Computed values

1. BaMgPdAu (R3m, No. 160): DFT (r2SCAN) spectral width of the hyperbolic regime 0.00 eV, mean ε2 over 800–2500 nm (interband only, no Drude term) 32
2. La2IrCu3Ga4 (P-4m2, No. 115): DFT (r2SCAN) Drude plasma energy ħΩ_p 3.94 eV, RMS Fermi velocity 4.37 ×10⁵ m/s, ρ·λ 14.9 ×10⁻¹⁶ Ω m², minimum plasma energy ħω_p 2.59 eV, maximum plasma frequency 4.46 eV, ρλ product along the best axis 11.8 ×10⁻¹⁶ Ω m²
3. V2MoRh (Cmcm, No. 63): DFT (r2SCAN) ρλ along the worst axis 12.6 ×10⁻¹⁶ Ω m², transport spin polarisation -23 %
4. TaRh4Zn3 (P4/mmm, No. 123): DFT (r2SCAN) ΔEf -0.64 eV/atom
5. TlLuP2S6 (P21): DFT (r2SCAN) electron effective mass along b 1.2 m0, me* at 18° from [10−1] 1.3 m0, me* at 8° from [101] 2.0 m0
6. Ti2Fe2RhIrAl2 (P-4m2, No. 115): DFT (r2SCAN) distance between the nearest iron and aluminum atoms 2.57 Å, distance between the nearest iridium and aluminum atoms 2.57 Å, distance between the nearest titanium and iron atoms 2.57 Å, distance between the nearest titanium and rhodium atoms 2.57 Å
7. LiNiN (Pmc21): DFT (r2SCAN) m*_DOS (electrons) 1.3 m0, conduction band effective density of states Nc at 300 K 3.5e+19 per cm³, E(next same-spin CB) − E(lowest CB) 0.01 eV, hole eff. mass 1.3 m0, DOS effective mass m*_DOS (holes) 2.5 m0, valence-band effective DOS at 300 K 9.8e+19 per cm³
8. KVCl4 (I41/amd): r²SCAN+U+rVV10 magnetic moment 0.33 μB/atom
9. Ba3Mg8Zn3 (Immm, No. 71): DFT (r2SCAN) compression modulus 26 GPa
10. Mn2CrVTe6 (R3): r²SCAN+rVV10 mean Bader charge on manganese atoms 0.93 e, mean Bader charge on chromium atoms 0.99 e, mean Bader charge on vanadium atoms 1.12 e, mean Bader charge on tellurium atoms -0.66 e
11. C6H15ClN4O2 (P1, No. 1): hybrid DFT (HSE06) calculated Eg (direct) 6.59 eV, calculated energy gap including spin-orbit interaction 6.53 eV
12. ZrTi2V (P4/mmm): DFT (r2SCAN) Drude plasma energy ħΩ_p 3.78 eV, RMS Fermi velocity 3.11 ×10⁵ m/s, ρ·λ 11.4 ×10⁻¹⁶ Ω m², minimum plasma energy ħω_p 3.35 eV, maximum plasma frequency 3.98 eV, ρλ product along the best axis 10.1 ×10⁻¹⁶ Ω m²
13. NbCoRhPt (Pmmm, No. 47): DFT (r2SCAN) Nb 4d contribution to N(EF) in states per eV per Nb atom 0.39, Co 3d contribution to N(EF) in states per eV per Co atom 0.34, Rh 4d contribution to N(EF) in states per eV per Rh atom 0.21, Pt 5d contribution to N(EF) in states per eV per Pt atom 0.16
14. Y6RhTe5 (C2/m, No. 12): r²SCAN+rVV10 G-modulus 33.0 GPa, modulus of elasticity in tension 82.0 GPa, Poisson's ratio 0.24, ρ_calc 6.10 g/cm3, bulk modulus under hydrostatic loading 53.5 GPa, universal anisotropy index A^U 0.49
15. Nb6WAl (Amm2, No. 38): DFT (r2SCAN) mean Bader charge on niobium atoms 0.19 e, mean Bader charge on tungsten atoms -1.00 e, mean Bader charge on aluminum atoms -0.12 e
16. Ag2ReBr6 (R-3, No. 148): r²SCAN+rVV10 in-plane electron effective mass m*ab 2.0 m0, electron mass parallel to the c-axis 6.2 m0